Simulation summary

Formula  Symmetry  Theory  Result
Rb2CaThS4  P2/m  r²SCAN+rVV10  formation energy -2.14 eV/atom
Ba4SbTe2Br  I4/mmm  r²SCAN+D3(BJ)  volume 42.5 A^3/atom
W3VC4  Pmm2  PET-OMat-S (machine-learned potential)  formation energy -0.20 eV/atom
Al2S2Se  Cc  HISS+SOC  incompressibility 32 GPa